First-principles data

According to r²SCAN, hexagonal SrSn2Se5 (P63/mcm, no. 193) (remark: the magnetic order is undecided) has a maximum magnetic moment on an individual atom of 0.08 μB, a spontaneous magnetization of 0.01 T, a magnitude of the spin polarization at the Fermi level of 42 % and a ferromagnetic stabilization energy relative to the lowest competing magnetic order of 1 meV per magnetic atom.
At the r²SCAN level, Sc2B (Cmcm) shows a maximum magnetic moment on an individual atom of 0.64 μB, a spontaneous magnetization of 0.00 T, a magnitude of the spin polarization at the Fermi level of 0.00 % and a ferromagnetic stabilization energy relative to the lowest competing magnetic order of -7 meV per magnetic atom.